Calculated properties

When a surface Ru atom (bonded to H and 9 Ru; 1.2 Å below the adsorbate-free surface's top heavy atom; one of 2 alike) beside reacted AsH3 (split into As (on Ru) and 3 × H (on Ru)) on Ru(0001)-(2×2) with 0.25 ML of O in hcp sites (surface concentration Γ = 0.99 nm⁻²) is calculated with r2SCAN+rVV10 (remark: other products may be lower), the r(Ru-H) is 1.88 Å, the shortest Ru–Ru bond length is 2.56 Å and the upper end of the Ru–Ru bond-length range is 2.72 Å.